crystal  system  theory  mean binding energy of Li in the voids [eV]  mean voltage on filling with Li [V]  swelling on filling with Li [%]  energy above rivals once filled with Li [meV per atom]  calculated band gap once filled with Li [eV]
zircon-type YVO4  element: Li  HSE06  1.64  1.64  5.1  62  3.07